DFT results

Task: estimate the r²SCAN result for Mg2Rh2Zn in P4/mbm, no. 127.
Answer: optical absorption per unit volume of a small spherical particle in water between 400 and 700 nm 22 μm²/μm³ and optical absorption per unit volume of a small spherical particle in water between 700 and 1350 nm 3.9 μm²/μm³

Q: What does r²SCAN give for Fe5Rh3 in Cmmm?
A: The optical absorption per unit volume of a small spherical particle in water between 400 and 700 nm is 11 μm²/μm³ and the optical absorption per unit volume of a small spherical particle in water between 700 and 1350 nm is 4.9 μm²/μm³.

Task: estimate the r²SCAN result for NiPd2 in I4/mmm, no. 139.
Answer: optical absorption per unit volume of a small spherical particle in water between 400 and 700 nm 16 μm²/μm³ and optical absorption per unit volume of a small spherical particle in water between 700 and 1350 nm 3.3 μm²/μm³

Q: What does r²SCAN give for ordered Hg0.5Zn0.5F3 in P-1, no. 2?
A: The optical absorption per unit volume of a small spherical particle in water between 400 and 700 nm is 22 μm²/μm³ and the optical absorption per unit volume of a small spherical particle in water between 700 and 1350 nm is 16 μm²/μm³.

Q: What does r²SCAN give for Hf2PdPt9 in P4/mmm, no. 123?
A: The optical absorption per unit volume of a small spherical particle in water between 400 and 700 nm is 12 μm²/μm³ and the optical absorption per unit volume of a small spherical particle in water between 700 and 1350 nm is 4.2 μm²/μm³.

Task: estimate the r²SCAN result for CaIrInGa in C2/m, no. 12.
Answer: optical absorption per unit volume of a small spherical particle in water between 400 and 700 nm 18 μm²/μm³ and optical absorption per unit volume of a small spherical particle in water between 700 and 1350 nm 6.5 μm²/μm³

Q: What does r²SCAN give for ordered Zr0.5Ti0.5Fe2 in F-43m, no. 216?
A: The optical absorption per unit volume of a small spherical particle in water between 400 and 700 nm is 13 μm²/μm³ and the optical absorption per unit volume of a small spherical particle in water between 700 and 1350 nm is 3.4 μm²/μm³.

Q: What does r²SCAN give for CaCu5-type SrCu5 in P6/mmm, no. 191?
A: The optical absorption per unit volume of a small spherical particle in water between 400 and 700 nm is 28 μm²/μm³ and the optical absorption per unit volume of a small spherical particle in water between 700 and 1350 nm is 3.6 μm²/μm³.

Q: What does r²SCAN give for CrIr5P in P4/mmm?
A: The optical absorption per unit volume of a small spherical particle in water between 400 and 700 nm is 9.5 μm²/μm³ and the optical absorption per unit volume of a small spherical particle in water between 700 and 1350 nm is 3.2 μm²/μm³.

Q: What does r²SCAN give for Zr5PdZn4 in P4/mmm, no. 123?
A: The optical absorption per unit volume of a small spherical particle in water between 400 and 700 nm is 16 μm²/μm³ and the optical absorption per unit volume of a small spherical particle in water between 700 and 1350 nm is 4.9 μm²/μm³.

Task: estimate the r²SCAN result for Ti10In3Sb3 in P-62m, no. 189.
Answer: optical absorption per unit volume of a small spherical particle in water between 400 and 700 nm 18 μm²/μm³ and optical absorption per unit volume of a small spherical particle in water between 700 and 1350 nm 4.5 μm²/μm³

Q: What does r²SCAN give for Ca3Pd7Ga4 in C2/m, no. 12?
A: The optical absorption per unit volume of a small spherical particle in water between 400 and 700 nm is 22 μm²/μm³ and the optical absorption per unit volume of a small spherical particle in water between 700 and 1350 nm is 5.0 μm²/μm³.